With DFT (r2SCAN), we obtain for the (11-20) surface of Mg4Pd3Au (R-3m) (4.5 Å film) (remark: doubtful) a mean density of states in a window of roughly ±0.2 eV centred on EF of 0.359 states/eV per atom.
Calculations on ZnPt₂Fe (P4/mmm) with mBEEF yield a mean density of states in a window of roughly ±0.2 eV centred on EF of 0.402 states/eV per atom, a ⟨vF⟩ of 6.448 10⁵ m/s, a spin polarisation near the Fermi level of -39.13 % and a maximum local spin moment of 3.286 Bohr magnetons.
With r²SCAN+D3(BJ)-ATM+SOC, we obtain for a (001)-oriented surface of Zr₂Y₂N₃ (C2/m) (thickness t = 16.6 Å) a mean density of states in a window of roughly ±0.2 eV centred on EF of 0.509 states/eV per atom.
Calculations on a (101)-oriented surface of Co₃Si (I4/mcm) (thickness t = 4.0 Å) with DFT (r2SCAN) yield a mean density of states in a window of roughly ±0.2 eV centred on EF of 0.895 states/eV per atom, a spin polarisation near the Fermi level of -39.07 % and a maximum local spin moment of 1.884 Bohr magnetons.
With DFT-LDA, we obtain for a (101̄0)-oriented surface of Al₂Zn₃Cu₄ (P3̄m1) (thickness t = 14.3 Å) (remark: doubtful: the cells may differ in a second way, such as a distortion that only some of them made, so their differences needn't come from the stated change) a mean density of states in a window of roughly ±0.2 eV centred on EF of 0.298 states/eV per atom.
Calculations on the (110) surface of MgHf2Zr (P4mm) (10.9 Å film) with SCAN+rVV10 yield a mean density of states in a window of roughly ±0.2 eV centred on EF of 1.127 states/eV per atom.
With HISS, we obtain for Y2Pt6P (R-3m) a mean density of states in a window of roughly ±0.2 eV centred on EF of 0.264 states/eV per atom.
Calculations on a (010)-oriented film of SnIn₂Au₃ (~8 Å thick, indexed on the ordered crystal's axes, outermost In replaced by Bi) with MS-PBEl (remark: doubtful) yield a mean density of states in a window of roughly ±0.2 eV centred on EF of 0.346 states/eV per atom.
Calculations on the (0001) surface of Cs2TaBr6 (P-3m1) (18.8 Å film) with WC yield a mean density of states in a window of roughly ±0.2 eV centred on EF of 1.012 states/eV per atom.
Calculations on a (010)-oriented film of Al₃CuRu₂ (approximately 12 Å thick, {110} in cubic notation, with cobalt replacing the outermost ruthenium) with hybrid DFT (HSE06) yield a mean density of states in a window of roughly ±0.2 eV centred on EF of 0.223 states/eV per atom, a spin polarisation near the Fermi level of 39.13 % and a maximum local spin moment of 1.760 Bohr magnetons.
With hybrid DFT (HSE06), we obtain for a (010)-oriented surface of Fe₃B₄ (Immm) (thickness t = 4.4 Å) a mean density of states in a window of roughly ±0.2 eV centred on EF of 0.154 states/eV per atom, a spin polarisation near the Fermi level of 34.53 % and a maximum local spin moment of 2.584 Bohr magnetons.
With hybrid DFT (HSE06), we obtain for a (101̄0)-oriented surface of Co₅W (P6̄2m) (thickness t = 7.5 Å) (remark: doubtful: the cells may be in different spin or electronic states, so their differences needn't come from the stated change) a mean density of states in a window of roughly ±0.2 eV centred on EF of 0.383 states/eV per atom, a spin polarisation near the Fermi level of 20.26 % and a maximum local spin moment of 2.032 Bohr magnetons.
Calculations on a (112̄0)-oriented surface of AuBa₃ (R3̄m) (thickness t = 6.9 Å) with r²SCAN+D4+SOC yield a mean density of states in a window of roughly ±0.2 eV centred on EF of 1.371 states/eV per atom.
With DFT-LDA, we obtain for the (010) surface of W3Mo2Ni (Amm2) (9.7 Å film) a mean density of states in a window of roughly ±0.2 eV centred on EF of 0.944 states/eV per atom.
Calculations on a 2D slab of Nb₂Se₃ (P3m1) (2 layers thick) with HSE06+D3(BJ) yield a mean density of states in a window of roughly ±0.2 eV centred on EF of 0.362 states/eV per atom.
With hybrid DFT (HSE06), we obtain for a (110)-oriented surface of GaRu₅Ti₄ (P4/mmm) (thickness t = 4.3 Å) a mean density of states in a window of roughly ±0.2 eV centred on EF of 0.760 states/eV per atom.
With MS-PBEl, we obtain for Pd6SnSb2 (P-62m) a mean density of states in a window of roughly ±0.2 eV centred on EF of 0.368 states/eV per atom.
With HSEsol, we obtain for a (010)-oriented surface of In₃Cu (P2₁/m) (thickness t = 11.8 Å) a mean density of states in a window of roughly ±0.2 eV centred on EF of 0.368 states/eV per atom.
With DFT (r2SCAN), we obtain for the (010) surface of Ca3Cu4Si2 (C2/m) (6.0 Å film) a mean density of states in a window of roughly ±0.2 eV centred on EF of 0.682 states/eV per atom.
Calculations on Y2Pt2In (P4/mbm) with WC (remark: doubtful) yield a mean density of states in a window of roughly ±0.2 eV centred on EF of 0.542 states/eV per atom.
With N12-SX, we obtain for the (110) surface of BaMg3 (Fm-3m) (5.5 Å film) (remark: doubtful) a mean density of states in a window of roughly ±0.2 eV centred on EF of 0.561 states/eV per atom.
With DFT (r2SCAN), we obtain for Sc3Rh4Cu (R-3m) a mean density of states in a window of roughly ±0.2 eV centred on EF of 0.390 states/eV per atom.
Calculations on a (112̄0)-oriented surface of GaZr₂C (R3m) (thickness t = 6.6 Å) with hybrid DFT (HSE06) yield a mean density of states in a window of roughly ±0.2 eV centred on EF of 0.675 states/eV per atom.
With hybrid DFT (HSE06), we obtain for a (110)-oriented surface of Pt₅Rh₄ (I4/mmm) (thickness t = 11.6 Å) a mean density of states in a window of roughly ±0.2 eV centred on EF of 1.104 states/eV per atom.